Calculated properties

With HSE06 on r²SCAN geometries, we obtain for an O atom (bonded to 3 In at 2.11 to 2.24 Å) in amorphous In-Zn oxide (In:Zn = 2:1) (defect-free, quenched sample 4) (remark: such values missed their lab check; a learned potential made the glass) a NQCC C_Q for ¹⁷O of -4.00 MHz.

Calculations on an O atom (bonded to 1 Ga and 3 Zn at 1.94 to 2.05 Å) in amorphous InGaZnO_x (In/Ga/Zn molar ratio 2/1/3) (defect-free, quenched sample 5) with HSE06 on r²SCAN geometries (remark: such values missed their lab check; a learned potential made the glass) yield a NQCC C_Q for ¹⁷O of -2.32 MHz.

Calculations on an O atom (bonded to 2 In and 1 Ga; 3.16 Å from the defect) at an O vacancy holding one H (charge -1; as H on metal; the missing O was bonded to 3 In and 1 Zn; nearest metals In at 1.9 Å, Zn at 2.2 Å, In at 2.3 Å, In at 2.5 Å and Ga at 3.2 Å) in amorphous InGaZnO_x (In/Ga/Zn molar ratio 4/1/1) with HSE06 on r²SCAN geometries (remark: such values missed their lab check; a learned potential made the glass; it may ionize in a larger cell; metals trap two of the electrons, and in HSE06 such forms are almost never as stable as charge +1) yield a NQCC C_Q for ¹⁷O of 4.13 MHz.

With LAK on r²SCAN geometries, we obtain for an O atom (bonded to 4 In; 3.99 Å from the defect) at interstitial H (charge -1; as a hydroxyl; nearest metals In at 2.6 Å, In at 2.7 Å, In at 2.8 Å, In at 2.8 Å and In at 2.9 Å) in In2O3 with an amorphous structure (remark: such values missed their lab check; a learned potential made the glass; metals trap two of the electrons, and in HSE06 such forms are almost never as stable as charge +1; includes a lasting rearrangement of the glass) a NQCC C_Q for ¹⁷O of -1.47 MHz.